La2CuZnAl6 [P4mm]
functional: DFT-r2SCAN
resistivity from phonons at 300 K (in the basal plane): 14.90 μΩ cm
resistivity from phonons at 300 K (along c): 40.14 μΩ cm
electron-phonon coupling constant λ: 0.200
electrons' mean free path at 300 K: 18.62 nm

SrCu2GeSi [I4mm], same cell size and shape as SrAg2GeSi
functional: DFT-r2SCAN
resistivity from phonons at 300 K (in the basal plane): 25.91 μΩ cm
resistivity from phonons at 300 K (along c): 15.87 μΩ cm
electron-phonon coupling constant λ: 0.517
electrons' mean free path at 300 K: 6.824 nm